formula	space group	system	theory	remark	result
intermetallic V₃PdCu	I4mm, tetragonal	(001)-oriented surface	DFT (r2SCAN)	on the Cu side of (001), O next to Cu, H to Cu and V	H₂O dissociation barrier relative to the adsorbed molecule at the r2SCAN level 0.69 eV; ΔE‡_diss from H₂O(g) (r²SCAN) 0.22 eV; r2SCAN transition-state energy for H₂O dissociation 0.217 eV
D011 nickel trialuminide	-	(011)-oriented surface	DFT (r2SCAN)	on (011), O next to Al, H to Al and Ni	H₂O dissociation barrier relative to the adsorbed molecule at the r2SCAN level 0.38 eV; r2SCAN transition-state energy for H₂O dissociation -0.337 eV
Sc3Bi2Te	C2/m	(131) surface	DFT (r2SCAN)	on (131), O next to Sc, H to Bi and Sc	H₂O dissociation barrier relative to the adsorbed molecule at the r2SCAN level 1.02 eV; ΔE‡_diss from H₂O(g) (r²SCAN) 0.16 eV; r2SCAN transition-state energy for H₂O dissociation 0.163 eV
chromium aluminum carbide Cr₃AlC₂	P6₃/mmc, hexagonal	(10-10)-oriented surface	DFT (r2SCAN)	on (10−10), O next to Cr, H to Al and Cr	H₂O dissociation barrier relative to the adsorbed molecule at the r2SCAN level 0.70 eV; ΔE‡_diss from H₂O(g) (r²SCAN) 0.05 eV; r2SCAN transition-state energy for H₂O dissociation 0.048 eV
intermetallic UCoSn	P-62m, hexagonal	(11-21)-oriented surface	DFT (r2SCAN)	on the CoSn side of (11−21), O next to U, H to Co and U	H₂O dissociation barrier relative to the adsorbed molecule at the r2SCAN level 0.30 eV; E_ads(dissociated H₂O, adjacent fragments, r2SCAN) -1.95 eV; r2SCAN transition-state energy for H₂O dissociation -0.472 eV
NP-LaPdSn	-	(101)-oriented surface	DFT (r2SCAN)	on (101), O next to La, H to La and Pd	H₂O dissociation barrier relative to the adsorbed molecule at the r2SCAN level 0.09 eV; r2SCAN transition-state energy for H₂O dissociation -0.868 eV; E_ads(dissociated H₂O, adjacent fragments, r2SCAN) -1.86 eV
Ti₄C₃N	R-3m, rhombohedral	(01-18)-oriented surface	DFT (r2SCAN)	on (01−18), O next to Ti, H to C and Ti	H₂O dissociation barrier relative to the adsorbed molecule at the r2SCAN level 0.45 eV; r2SCAN transition-state energy for H₂O dissociation -0.206 eV
intermetallic Ni₄Pt₅	I4/mmm, tetragonal	(301)-oriented surface	DFT (r2SCAN)	on (301), O next to Ni, H to Pt	H₂O dissociation barrier relative to the adsorbed molecule at the r2SCAN level 0.65 eV; E_ads(dissociated H₂O, adjacent fragments, r2SCAN) -1.16 eV; r2SCAN transition-state energy for H₂O dissociation -0.045 eV
intermetallic BaCdSn₃	I4mm, tetragonal	(100)-oriented surface	DFT (r2SCAN)	on (100), O next to Ba, H to Ba and Sn	H₂O dissociation barrier relative to the adsorbed molecule at the r2SCAN level 0.95 eV; ΔE‡_diss from H₂O(g) (r²SCAN) 0.31 eV; r2SCAN transition-state energy for H₂O dissociation 0.308 eV
Hf₈C₃N₂	C2/m, monoclinic	(221)-oriented surface	DFT (r2SCAN)	on (221), nearest to Hf	H₂O dissociation barrier relative to the adsorbed molecule at the r2SCAN level 0.17 eV; r2SCAN transition-state energy for H₂O dissociation -0.763 eV
lautite (CuAsS)	-	(100)-oriented surface	DFT (r2SCAN)	on (100), next to Cu	H₂O dissociation barrier relative to the adsorbed molecule at the r2SCAN level 2.44 eV; ΔE‡_diss from H₂O(g) (r²SCAN) 1.84 eV; E_ads(dissociated H₂O, adjacent fragments, r2SCAN) 1.69 eV; r2SCAN transition-state energy for H₂O dissociation 1.84 eV
Ti7TaN8	Fm-3m	(100) surface	DFT (r2SCAN)	on the Ti3TaN4 side of (100), O next to Ta, H to N and Ta	H₂O dissociation barrier relative to the adsorbed molecule at the r2SCAN level 0.34 eV; r2SCAN transition-state energy for H₂O dissociation -0.357 eV